DFT results

Calculations on the Mössbauer signal from 121Sb nuclei in monoclinic Tl2CeSb2Se6 in C2/m with r2SCAN+rVV10 yield a Sb isomer shift δ (vs. InSb) of -7.74 mm/s, a Sb quadrupole interaction eQV_zz of 1.10 mm/s, a zz component of the Sb electric-field-gradient tensor in its principal axis system of -2.52 ×10²¹ V/m² and an asymmetry parameter of the electric field gradient at Sb of 0.04.